Simulation summary

| formula | space group | method | remark | result |
|---|---|---|---|---|
| W5Cu | P4/mmm | DFT (LDA) | - | ΔEf 0.20 eV per atom |
| AlTaSeCl₄ | C2, #5 | DFT-HSE06 | - | calculated smallest direct gap 1.646 eV |
| Pd₂Be | I4/mmm, #139 | PET-OMat-S (machine-learned potential) | - | ΔEf -0.52 eV per atom |
| LiKO | P4/nmm, #129 | DFT-HSE06 | without LO-TO splitting | highest-frequency Γ mode without LO–TO splitting 563 cm-1 |